DFT results

* cubic Y2O3, V_Y–N_O complex, charge +1, spin 1/2, on the Y site with 6 O at a mean 2.28 Å, about C1 symmetry, nucleus: Y with 6 O at 2.21 to 2.43 Å and 1 N at 2.87 Å, 2.87 Å from the atom with the most spin: PBEsol on HSE06 geometries (remark: the isotropic part lacks core polarization) isotropic part of the ⁸⁹Y hyperfine tensor 2.60 MHz, anisotropic ⁸⁹Y hyperfine parameter b (A∥ = a + 2b) -0.46 MHz